Computed values

GaN, defect pair of a Be-on-Ga substitution and a Mn-on-Ga substitution, charge -1, spin 2, about Cs symmetry, nucleus: Ga with 4 N at 1.93 to 1.95 Å, 3.19 Å from the atom with the most spin, mean of 2 alike by r2SCAN on HSE06 geometries → CQ(⁶⁹Ga) -5.68 MHz, Voronoi spin population of the atom 0.011 electrons